Computed values

We ran HSE06 on r2SCAN+rVV10 geometries on a single SnS2 sheet on a polar monolayer In2Te3 substrate of the α-In2Se3 structure type (2×2/√3×√3 stacking, 30° rotation, mismatch taken up by the polar layer, its sixfold-coordinated side facing SnS2 and its dipole pointing away) (remark: not checked against measurements) and found that its E_VBM(SnS2) − E_VBM(polar layer) is -1.646 eV, its SnS2 VBM vs. vacuum below the polar layer is -6.365 eV, its conduction band offset of SnS2 relative to the polar layer is -0.380 eV and its SnS2 CBM referenced to the vacuum level on the polar-layer side is -3.933 eV.